At the B2GP-PLYP-D3(BJ)//ωB97X-D3(BJ) level, the gas-phase dissociation dmp → (CH3)2NCH2CH2 + CH2 (parent molecule: 3-dimethylaminopropyl radical) (remark: not checked against measurements) shows a bond dissociation energy at 0 K of 4.13 eV.
At the r2SCAN-D4//ωB97X-D3(BJ) level, the gas-phase dissociation AlH2Cl → AlH2 + Cl (remark: not checked against measurements) shows a bond dissociation energy at 0 K of 5.05 eV.
At the B2GP-PLYP-D3(BJ)//ωB97X-D3(BJ) level, the gas-phase dissociation ZnMe(OiPr) → ZnMe + OiPr (remark: not checked against measurements) shows a bond dissociation energy at 0 K of 3.86 eV.
According to CCSD(T)//ωB97X-D3(BJ), the gas-phase dissociation BMeF → BF + CH3 (remark: not checked against measurements) has a bond dissociation energy at 0 K of 1.98 eV.
According to CCSD(T)//ωB97X-D3(BJ), the gas-phase dissociation Pd(allyl)(OH) → Pd(allyl) + OH (remark: not checked against measurements) has a bond dissociation energy at 0 K of 3.62 eV.
According to CCSD(T)//ωB97X-D3(BJ), the dissociation of gaseous AlH₂(NH₃) into AlH₂ and NH₃ (remark: not checked against measurements) has a bond dissociation energy at 0 K of 0.99 eV.
According to ωB97M-V//ωB97X-D3(BJ), the gas-phase dissociation ZnMe(NHtBu) → Zn(NHtBu) + CH3 (remark: not checked against measurements) has a bond dissociation energy at 0 K of 3.29 eV.
According to CCSD(T)//ωB97X-D3(BJ), the dissociation of gaseous SiH₂(CF₃) into SiH₂ and CF₃ (remark: not checked against measurements) has a bond dissociation energy at 0 K of 2.61 eV.
According to ωB97M-V//ωB97X-D3(BJ), the gas-phase bond fission of BH(OH₂) yielding B(OH₂) + H (remark: not checked against measurements; a structure keeps a stray imaginary mode; the neutral has a lower form) has a bond dissociation energy at 0 K of 3.66 eV.
At the PBE0-D3(BJ)//ωB97X-D3(BJ) level, the gas-phase dissociation SiMe2(NH2)2 → SiMe2(NH2) + NH2 (remark: not checked against measurements) shows a bond dissociation energy at 0 K of 4.47 eV.
At the r2SCAN-D4//ωB97X-D3(BJ) level, the gas-phase dissociation Zn(nPr) → Zn + nPr (remark: not checked against measurements) shows a bond dissociation energy at 0 K of 0.52 eV.
According to r2SCAN-D4//ωB97X-D3(BJ), the reaction CdBr(g) → Cd(g) + Br(g) (remark: not checked against measurements) has a bond dissociation energy at 0 K of 1.72 eV.
According to CCSD(T)//ωB97X-D3(BJ), the gas-phase dissociation GeH2I → GeHI + H (remark: not checked against measurements) has a bond dissociation energy at 0 K of 1.95 eV.
At the PBE0-D3(BJ)//ωB97X-D3(BJ) level, the gas-phase dissociation InH2Ph → InHPh + H (remark: not checked against measurements) shows a bond dissociation energy at 0 K of 2.93 eV.
At the B2GP-PLYP-D3(BJ)//ωB97X-D3(BJ) level, the dissociation of gaseous Si(SiH₃)Cl₂ into SiCl₂ and SiH₃ (remark: not checked against measurements) shows a bond dissociation energy at 0 K of 1.58 eV.
At the CCSD(T)//ωB97X-D3(BJ) level, the dissociation of gaseous AlH(OH) into AlH and OH (remark: not checked against measurements) shows a bond dissociation energy at 0 K of 4.02 eV.